First-principles data

GePTe3 (R-3) was studied in PET-OMAD-S+D3(BJ) (machine-learned potential), where its lowest q = 0 optical phonon frequency ν_opt (minus sign if imaginary) equals -32.98 cm-1.